First-principles data

crystal & symmetry & case & theory & remark & result \\
\hline
Sc3Co2Pd & P4/mmm & (110) surface, 4.4 Å film & HSE06 & doubtful: it includes the strain energy of another functional's geometry & surface energy per unit area 1.65 J m⁻² \\
YCu₁₁Zn & P-1 & neutral Cu-site vacancy (V_Cu) (next to 10 Cu), periodic cell with 26 atoms & PBEsol & - & density of states N(E) averaged over approximately EF ± 0.4 eV 0.376 states/eV per atom \\